Simulation summary

When Nb4TiN5 (I4/mmm) is calculated with r²SCAN+D3(BJ) (remark: doubtful), the density of states within about 0.2 eV of the Fermi level is 0.416 states/eV per atom.
When NiPS3 (C2/m) (+1% biaxial strain in the (001) plane) is calculated with rev-vdW-DF2, the net magnetic moment is 0.00 μB/atom.
When PdRu3 (Pm-3m) is calculated with DFT-PBEsol (remark: without LO-TO splitting), the highest zone-center phonon frequency is 217 cm-1.
When Fe3CoNi2 (Pmmm) is calculated with MEAM (force field) (remark: doubtful: it relaxed to a cell whose proportions differ from the given one's by over 8%), the volume is 11.5 Å³/atom.
When TaSi5C6 (R3) is calculated with rev-vdW-DF2 (remark: doubtful), the density of states within about 0.4 eV of the Fermi level is 0.218 states/eV per atom.
When Ga2Al3P2As3 (Imm2) (-3% biaxial strain in the (100) plane) is calculated with HSE06@PBE, the calculated smallest direct gap is 1.903 eV.
We ran r²SCANh on Na3PaF8 (I4/mmm) (+2.4% uniaxial strain along [001]) and found that its calculated smallest direct gap is 6.044 eV.
We ran DFT-PBE on chalcopyrite MgSiP2 (I-42d) and found that its formation energy is -0.44 eV/atom.
We ran DFT-PBEsol on ordered Ge0.5Si0.5O2 (Cmmm) (+1.2% uniaxial strain along [001]) and found that its energy relative to the unstrained cell is 1.838 meV/atom and its uniaxial stress, positive in tension is 5.788 GPa.
When Zn2STe (P-4m2) (-3% biaxial strain in the (001) plane) is calculated with DFT-PBEsol, the energy relative to the unstrained cell is 11.97 meV/atom and the mean in-plane stress, positive in tension is -2.631 GPa.
When Ba2TiSnO6 (Amm2) (+2.4% uniaxial strain along [100]) is calculated with DFT-PBEsol (remark: without LO-TO splitting), the highest zone-center phonon frequency is 682 cm-1.
We ran CHGNet 0.3.0 (machine-learned potential) on AlBNAs (R3m) (-1.5% biaxial strain in the (0001) plane) and found that its lowest optical phonon at the zone centre (negative if imaginary) is 126.1 cm⁻¹.
We ran DFT-PBE on InAuO (Cmme) and found that its volume is 21.6 Å³/atom.
We ran MACE-MPA-0 (machine-learned potential) on Cd2SiMoO7 (Cm) (-3% uniaxial strain along [010], other dimensions held) and found that its energy relative to the unstrained cell is 4.208 meV/atom and its uniaxial stress, positive in tension is -3.156 GPa.
When Pt5PdGe2Si (Amm2) (+3% uniaxial strain along [010]) is calculated with DFT-r2SCAN, the lattice constant a is 3.586 Å, the lattice constant b is 11.77 Å, the lattice constant c is 6.470 Å, the density is 15.26 g/cm³, the mean distance to the nearest neighbour is 2.486 Å and the shortest distance from Pt to its first shell of neighbours is 2.446 Å.
When FeGa3 (P42/mnm) (+2.4% biaxial strain in the (001) plane) is calculated with DFT-PBEsol (remark: doubtful: the gap is so narrow that the bands may be inverted), the mean electron effective mass is 0.99 m_e.